Simulation summary

Q: What does r²SCAN+rVV10 with HSE06 band edges give for the Re (0001)–single-layer Sb2Te3 interface (remark: this method failed a lab check: a barrier's change between two contacts, against spectra)?
A: The electron barrier is -0.331 eV and the hole barrier is 1.06 eV.

Task: estimate the r²SCAN+rVV10 with HSE06 band edges result for Pt3Te4 (0001)/LiH (100) (remark: this method failed a lab check: a barrier's change between two metals on one substrate).
Answer: electron barrier 3.14 eV and hole barrier 0.826 eV